Computed values

According to r2SCAN+D4, BiSb3SeTe5 (space group Cm) has a ΔH_f of -0.2 eV/atom.
At the r2SCAN+rVV10+SOC level, Au5 Cu4 (space group I4/mmm, No. 139) shows a ΔH_f of 0.0 eV/atom.
At the PBEsol+D3 level, Ba6 S8 Sn1 (space group Fm-3m, No. 225) (remark: doubtful: it includes the strain energy of another functional's geometry) shows a ΔH_f of -2.0 eV/atom.
At the hybrid DFT (HSE06) level, La1 P1 Pt3 (space group P4mm, No. 99) shows a ΔH_f of -1.2 eV/atom.
At the r2SCAN+D3(BJ) level, In1 S6 Y3 (space group R3, No. 146) (remark: doubtful: it includes the strain energy of another functional's geometry) shows a ΔH_f of -2.1 eV/atom.
According to r2SCAN+rVV10, S4 Sn5 Te1 (space group R-3m, No. 166) has a ΔH_f of -0.4 eV/atom.
At the r2SCAN+D3(BJ) level, C6 Si5 Ti1 (space group P3m1, No. 156) shows a ΔH_f of -0.3 eV/atom.
According to DFT (PBEsol), Cl8 Mg1 Zn3 (space group C2, No. 5) has a ΔH_f of -1.3 eV/atom.
According to DFT (PBEsol), Bi2 Si1 Zn1 (space group I-42d, No. 122) has a ΔH_f of 0.2 eV/atom.
At the WC level, Al3 Au1 Ru2 (space group P4/mmm, No. 123) shows a ΔH_f of -0.6 eV/atom.
At the AM05 level, Al2 As2 Ga1 In1 Sb2 (space group Cm, No. 8) (remark: doubtful: it includes the strain energy of another functional's geometry) shows a ΔH_f of -0.2 eV/atom.
According to hybrid DFT (HSE06), Nb2 Pd1 Ti3 (space group P4/mmm, No. 123) (remark: doubtful: it includes the strain energy of another functional's geometry) has a ΔH_f of -0.2 eV/atom.